Calculated properties

Task: estimate the harmonic transition-state theory on rev-vdW-DF2 result for the dissociation step SiBr2N(CH3)2(a) → N(CH3)2(a) + SiBr2(a) on the Si-terminated C49-TiSi2(021) slab (bulk cell with a < c < b) (remark: this method missed its lab check on barriers).
Answer: log10 kf(200 °C) in s⁻¹ 9.5, log10 kf(300 °C) in s⁻¹ 10.1, log10 kf(400 °C) in s⁻¹ 10.6 and lg(k_rev/s⁻¹) at 300 °C, site-normalised, unit coverages 7.1

Task: estimate the harmonic transition-state theory on optB88-vdW//rev-vdW-DF2 result for SiH2N(C(CH3)(NCH3))(CH3)* → SiHN(C(CH3)(NCH3))(CH3)* + H* on the Ni-terminated δ-Ni2Si(100) surface (b < a < c) (remark: the same calculation in rev-vdW-DF2 missed its lab check on barriers).
Answer: log10 kf(200 °C) in s⁻¹ 9.8, log10 kf(300 °C) in s⁻¹ 10.4, log10 kf(400 °C) in s⁻¹ 10.9 and lg(k_rev/s⁻¹) at 300 °C, site-normalised, unit coverages 10.6

Q: What does harmonic transition-state theory on optB88-vdW//rev-vdW-DF2 give for the reaction Mo(CH2CHCH2)(Cp)* → Mo(CH2CHCH2)* + (Cp)* on Mo(111) (remark: the same calculation in rev-vdW-DF2 missed its lab check on barriers; DFT didn't follow the whole path)?
A: The log10 kf(200 °C) in s⁻¹ is 2.8, the log10 kf(300 °C) in s⁻¹ is 4.6, the log10 kf(400 °C) in s⁻¹ is 5.8 and the lg(k_rev/s⁻¹) at 300 °C, site-normalised, unit coverages is 0.9.

Task: estimate the harmonic transition-state theory on rev-vdW-DF2 result for the reaction RuH(PF3)3* → RuH(PF3)2* + PF3* on Ru(0001) (remark: this method missed its lab check on barriers; an earlier saddle may be higher).
Answer: log10 kf(200 °C) in s⁻¹ 8.0, log10 kf(300 °C) in s⁻¹ 8.8 and log10 kf(400 °C) in s⁻¹ 9.4

Task: estimate the harmonic transition-state theory on r2SCAN+rVV10//rev-vdW-DF2 result for the dissociation of SiF2N(CH3)2* into SiFN(CH3)2* and F* on Si-terminated hexagonal MoSi2(10-11) (remark: the same calculation in rev-vdW-DF2 missed its lab check on barriers; the surface itself rearranges; the barrier may be too low, as DFT didn't follow the whole path).
Answer: log10 kf(200 °C) in s⁻¹ 4.2, log10 kf(300 °C) in s⁻¹ 5.7, log10 kf(400 °C) in s⁻¹ 6.8 and lg(k_rev/s⁻¹) at 300 °C, site-normalised, unit coverages 6.4

Q: What does harmonic transition-state theory on r2SCAN+rVV10//rev-vdW-DF2 give for the reaction cyclo[C(CH2CH3)(SiCl)CHCHCHCH]* → cyclo[C(CH2CH3)(Si)CHCHCHCH]* + Cl* on Si-terminated IrSi(011) (axes b < a < c) (remark: the same calculation in rev-vdW-DF2 missed its lab check on barriers; the saddle has no imaginary mode on a rigid slab)?
A: The log10 kf(200 °C) in s⁻¹ is 9.0, the log10 kf(300 °C) in s⁻¹ is 9.7, the log10 kf(400 °C) in s⁻¹ is 10.1 and the lg(k_rev/s⁻¹) at 300 °C, site-normalised, unit coverages is 10.4.

Task: estimate the harmonic transition-state theory on r2SCAN+rVV10//rev-vdW-DF2 result for the reaction Rh(cod)(Cp)* → Rh(cyclo[CCHCHCHCH])(cod)* + H* on Rh(111) precovered with 5.7 NH per nm² (1.57 nm² cell, cod: 1,5-cyclooctadiene) (remark: the same calculation in rev-vdW-DF2 missed its lab check on clean surfaces' barriers; the slab's lower magnetic state isn't used; may be too fast, as any rise to the separated fragments isn't counted).
Answer: log10 kf(200 °C) in s⁻¹ 6.5, log10 kf(300 °C) in s⁻¹ 7.6 and log10 kf(400 °C) in s⁻¹ 8.4

Task: estimate the harmonic transition-state theory on optB88-vdW//rev-vdW-DF2 result for SiCl2(CH3)2* → SiCl(CH3)2* + Cl* on Ir(111) (remark: the same calculation in rev-vdW-DF2 missed its lab check on barriers).
Answer: log10 kf(200 °C) in s⁻¹ 6.0, log10 kf(300 °C) in s⁻¹ 7.0, log10 kf(400 °C) in s⁻¹ 7.8, lg(k_rev/s⁻¹) at 300 °C, site-normalised, unit coverages -1.4 and log10 of the reactive sticking coefficient at 300 °C -3.8

Task: estimate the harmonic transition-state theory on RPBE//rev-vdW-DF2 result for *Al(CH3CH(CH2)CH3)2I → *Al(CH3CH(CH2)CH3)2 + *I over θ-CuAl2(001) (Al-terminated).
Answer: log10 kf(200 °C) in s⁻¹ 12.1, log10 kf(300 °C) in s⁻¹ 12.2, log10 kf(400 °C) in s⁻¹ 12.3, lg(k_rev/s⁻¹) at 300 °C, site-normalised, unit coverages 11.6 and log10 of the reactive sticking coefficient at 300 °C -4.5

Task: estimate the harmonic transition-state theory on optB88-vdW//rev-vdW-DF2 result for cleavage of bromine from surface-bound Al(CH3)3Br, with Al(CH3)3 and Br both staying adsorbed, on Al3Ta(110) terminated by aluminum (remark: the same calculation in rev-vdW-DF2 missed its lab check on barriers; only an estimate, as no saddle converged).
Answer: log10 kf(200 °C) in s⁻¹ 10.9, log10 kf(300 °C) in s⁻¹ 11.4, log10 kf(400 °C) in s⁻¹ 11.8 and lg(k_rev/s⁻¹) at 300 °C, site-normalised, unit coverages 9.8

Task: estimate the harmonic transition-state theory on optB88-vdW//rev-vdW-DF2 result for the reaction CH3CH* → CH3* + CH* on Si-terminated CoSi2(111) (remark: the same calculation in rev-vdW-DF2 missed its lab check on barriers).
Answer: log10 kf(200 °C) in s⁻¹ -8.1, log10 kf(300 °C) in s⁻¹ -4.3, log10 kf(400 °C) in s⁻¹ -1.7 and lg(k_rev/s⁻¹) at 300 °C, site-normalised, unit coverages 0.8

Task: estimate the harmonic transition-state theory on r2SCAN+rVV10//rev-vdW-DF2 result for the elementary step Ti(CH3)Cl3* + AlH2* → Ti(CH3)Cl2* + AlH2Cl* on the Al-terminated (110) surface of γ-TiAl (remark: the same calculation in rev-vdW-DF2 missed its lab check on barriers; the slab's lower magnetic state isn't used).
Answer: log10(kf/s⁻¹) at 200 °C, per site at unit coverages 8.6, log10(kf/s⁻¹) at 300 °C, per site at unit coverages 9.4 and log10(kf/s⁻¹) at 400 °C, per site at unit coverages 9.9

Q: What does harmonic transition-state theory on rev-vdW-DF2 give for cleavage of fluorine from surface-bound PF2, with PF and F both staying adsorbed, on RuAl(100) terminated by aluminum (remark: this method missed its lab check on barriers; further bonds break past the saddle)?
A: The log10 kf(200 °C) in s⁻¹ is 10.8, the log10 kf(300 °C) in s⁻¹ is 11.1, the log10 kf(400 °C) in s⁻¹ is 11.3 and the lg(k_rev/s⁻¹) at 300 °C, site-normalised, unit coverages is -3.3.

Q: What does harmonic transition-state theory on rev-vdW-DF2 give for the dissociation of adsorbed Al(C2H5)I2 into adsorbed AlI2 and C2H5 on the Al-terminated Al3Ti(110) surface (remark: this method missed its lab check on barriers)?
A: The log10 kf(200 °C) in s⁻¹ is 9.0, the log10 kf(300 °C) in s⁻¹ is 9.6, the log10 kf(400 °C) in s⁻¹ is 10.0, the lg(k_rev/s⁻¹) at 300 °C, site-normalised, unit coverages is 11.0 and the log10 of the reactive sticking coefficient at 300 °C is 0.0.

Q: What does harmonic transition-state theory on r2SCAN+rVV10//rev-vdW-DF2 give for CHCHCCH* → CHCCHC* + H* on Cu(111) (remark: the same calculation in rev-vdW-DF2 missed its lab check on barriers)?
A: The log10 kf(200 °C) in s⁻¹ is -3.0, the log10 kf(300 °C) in s⁻¹ is -0.2, the log10 kf(400 °C) in s⁻¹ is 1.8 and the lg(k_rev/s⁻¹) at 300 °C, site-normalised, unit coverages is 7.0.

Task: estimate the harmonic transition-state theory on rev-vdW-DF2 result for the reaction CCCH2CH(O)CC* → CCCH2CHO* + C2* on W(110) (remark: this method missed its lab check on barriers; the barrier may be too low, as DFT didn't follow the whole path).
Answer: log10 kf(200 °C) in s⁻¹ 6.8, log10 kf(300 °C) in s⁻¹ 8.0, log10 kf(400 °C) in s⁻¹ 8.9 and lg(k_rev/s⁻¹) at 300 °C, site-normalised, unit coverages 4.7